Calculated properties

| formula | space group | theory | remark | barrier to splitting adsorbed NH3 in r2SCAN [eV] | transition-state energy for splitting NH3 in r2SCAN [eV] |
|---|---|---|---|---|---|
| TiMnFe₂Ni₄Sb₄(101) surface | P4̄2m | r2SCAN | on the TiFeNi2Sb2 side of (101), N next to Ni and Ti, H to Fe and Ni | 0.77 | -0.61 |